DFT results

interface-adjacent O vacancy for o-Hf0.5Zr0.5O2(100) on a-SiO2, 0.3 Å into the orthorhombic Hf0.5Zr0.5O2 from interface 2, total charge +1, reaction: H in the O vacancy → the vacancy + H on a nearby anion; DFT-r2SCAN (remark: one path at one site in one model; not checked against measurements); Ea (forward): 2.21 eV; activation energy of the reverse reaction: 1.12 eV; energy of reaction (final minus initial state): 1.09 eV